| Compound | Symmetry | Method | Remark | Result |
|---|---|---|---|---|
| Pt₃NaO₄ | Pm3̄n | DFT-r2SCAN | - | average Bader volume of Na 7.2 Å^3; average Bader volume of Pt 15.3 Å^3; average Bader volume of O 9.9 Å^3 |
| C₈H₇O₉Tb | P1̄ | r2SCAN+rVV10 shifted to the HSE06 gap | - | refractive index at 589 nm in a direction 52° from the b axis 1.65; n(589 nm) at 31° from c 1.68; refractive index nearly perpendicular to (100) at a wavelength of 589 nm 1.77 |
| C₁₄H₁₂Cl₂N₂O | P1̄ | r2SCAN+rVV10 | - | principal component of the electric field gradient at the oxygen site -15.8 ×10²¹ V/m²; EFG asymmetry parameter η at the O site 0.05; modulus of the oxygen nuclear quadrupole coupling e²Qq/h 9.77 MHz; highest zero-field quadrupole resonance frequency of the O nuclei 2.93 MHz |
| MnNi5Rh4 | C2/m | DFT-r2SCAN | - | electron occupation of the 3d subshell per manganese atom 5.6; occupied Mn 3d band centre relative to E_F -2.54 eV; electron occupation of the 3d subshell per nickel atom 8.7; occupied Ni 3d band centre relative to E_F -2.16 eV; electron occupation of the 4d subshell per rhodium atom 8.3; occupied Rh 4d band centre relative to E_F -2.87 eV |
| ZrSnTe | P4/nmm | DFT-r2SCAN | - | Fermi-level density of states 0.22 per eV per atom |
| Na₃H₅Se₄O₁₆ | P1̄ | DFT-r2SCAN | - | elastic constant C11 37.7 GPa; elastic constant C12 16.1 GPa; elastic constant C13 13.1 GPa; elastic constant C22 59.5 GPa; elastic constant C23 16.5 GPa; elastic constant C33 43.4 GPa |
| Zn₁₇Pr₂ | R3̄m | DFT-r2SCAN | 4f levels left out | calculated band gap E_g 0.0 eV |
| Sc₃LaS₆ | P2₁/m | DFT-r2SCAN | - | calculated band gap E_g 1.0 eV |